Simulation summary

PW91 predicts that F_O (site 2 of 3) in theta-Al2O3 (F doping level: 5.56%) has a total spin magnetic moment of the cell of 1 Bohr magnetons and a maximum site-projected spin moment of 0.271 Bohr magnetons.

PW91 predicts that Nb_W (site 2 of 2) in WN (#194) (on 1 of 16 sublattice sites) (remark: doubtful: it includes the strain energy of another functional's geometry) has an energy of substitution of -2.1 eV.

PBEsol+D3(BJ) predicts that a 2D form of Al6Te2SSe3 has a theoretical band-gap energy of 1.9 eV.

PW91 gives a (110)-oriented TiMg surface (#221) (11.8 Å thin film) (remark: doubtful: it includes the strain energy of another functional's geometry) a surface energy γ of 1.3 J m-2.

r2SCAN gives the (11-20) surface of GaAlN2 (R3m) (6.3 Å film) a VBM depth below vacuum of 5.9 eV.

PBE gives the (010) surface of HfTaSi (Amm2) (7.1 Å film) an electron work function of 4.5 eV.

LDA predicts that CdHg3Se2Te2 (#35) has an average volume per atom of 31 A^3/atom.

r2SCAN predicts that a (100)-oriented HfGeO4 surface (#65) (13.2 Å thin film) has a VBM depth below vacuum of 8.2 eV.

r2SCAN gives a (010)-oriented TiMo surface (#65) (4.6 Å thin film) (remark: doubtful: it includes the strain energy of another functional's geometry) a surface energy γ of 2.4 J m-2.

PET-MAD-S 1.6 (machine-learned potential) gives a (100)-oriented TiVCo2Si2 surface (#31) (3.6 Å thin film) a surface energy γ of 2.7 J m-2.

PBEsol gives a (11-20)-oriented SiC3 surface (#160) (5.6 Å thin film) a surface energy γ of 1.4 J m-2.

LDA gives a neutral Pb-on-Ba antisite in Ba2CaPbNb4O12 (Fmmm) (40-atom cell) a N(E) within ~0.4 eV of E_F of 0.296 states/eV per atom.

HSE06@PBE predicts that a (001)-oriented GeSnO4 surface (#14) (7.7 Å thin film) has a CBM depth below vacuum of 5.8 eV.

r2SCAN predicts that Cu_i⁰ in HfTiO4 (#26) (cell size N_atoms = 24) (remark: doubtful) has a total spin magnetic moment of the cell of 1 Bohr magnetons and a maximum site-projected spin moment of 0.258 Bohr magnetons.

PBE predicts that V_Co⁰ in Co4Al3Fe (#229) (cell size N_atoms = 32) has a mean radial shift ⟨Δr⟩ of the defect's first neighbours (negative if inward) of -0.070 Å and a maximum host-atom displacement of 0.073 Å.

mBJ gives N_O (next to 3 Mg and 1 Zn) in Mg2Zn3O5 (#44) (N doping level: 20%) a total spin magnetic moment of the cell of 1 Bohr magnetons and a maximum site-projected spin moment of 0.709 Bohr magnetons.

HSE06 gives GeBiSbTe4 (#6) (remark: doubtful: the step to a band edge, which was taken from another method's bands, may not hold here) a theoretical band-gap energy of 0.5 eV. As measured, GeBiSbTe4 (trigonal, R-3m) has a band gap of 0.2 eV.

r2SCAN gives KNaBiNbO6 (#216) a formation enthalpy of -2.0 eV per atom.

SCAN predicts that antiferrodistortive SrTiO3 (remark: doubtful: it includes the strain energy of another functional's geometry) has a formation enthalpy of -3.5 eV per atom. Experiment gives SrTiO3 (cubic, Pm-3m) a formation enthalpy of -1684 kJ/mol.

PBE gives elpasolite Cs2KScCl6 an average volume per atom of 34 A^3/atom.

SevenNet-0 (machine-learned potential) gives BaGaSn4 (#156) a highest Γ-point phonon frequency of the simulation cell of 102.4 1/cm and a BaSn5–BaGa5 mixing energy (P6/mmm endmembers as reference) of 11.10 meV/atom.

PBEsol gives a (11-20)-oriented PbSb2O6-type CaSb2O6 surface (#162) (7.9 Å thin film) a VBM depth below vacuum of 7.2 eV.

LDA gives Se_Sb⁰ in a sheet of InSbSe3 (cell size N_atoms = 20) (remark: doubtful) a N(E) within ~0.4 eV of E_F of 0.181 states/eV per atom.

PBE predicts that Cd4TeSe2S (#111) has an electron effective mass m* of 0.05 m₀.

PBE gives a (0001)-oriented 2H-Ag surface (7.2 Å thin film) an average distance from each atom to its closest neighbor of 2.916 Å, a film thickness t from the outermost nuclear positions of 4.751 Å and a shortest interatomic distance of 2.916 Å.

PBEsol gives H_i⁰ in TiRu3O8 (#148) (cell size N_atoms = 24) a maximum host-atom displacement of 0.247 Å.

PBEsol gives the (010) surface of MgPbS2 (Pmmn) (8.5 Å film) a VBM depth below vacuum of 4.5 eV.

optB88-vdW predicts that the (10-10) surface of HfRe2 (P63/mmc) (4.5 Å film) has a theoretical band-gap energy of 0.0 eV. Measurements on bulk HfRe2 (C14, P63/mmc) find a band gap of 0 eV (a metal, no gap).

LDA gives V_S⁰ in Mg4SSe3 (#160) (cell size N_atoms = 32) a mean radial shift ⟨Δr⟩ of the defect's first neighbours (negative if inward) of -0.145 Å and a maximum host-atom displacement of 0.359 Å.

LAK gives Cd_In (6-fold site) in InGaS3 (#8) (Cd doping level: 25%) a total spin magnetic moment of the cell of 1 Bohr magnetons and a maximum site-projected spin moment of 0.402 Bohr magnetons.

PBEsol gives a (10-10)-oriented L11 NiCu surface (5.0 Å thin film) an average distance from each atom to its closest neighbor of 2.404 Å, a film thickness t from the outermost nuclear positions of 4.201 Å and a shortest interatomic distance of 2.352 Å.

PBEsol predicts that V_Mn⁰ in MnZnTe2 (#115) (32-atom cell, chemical potentials of the pure elements) has a ΔE_f of 1.0 eV.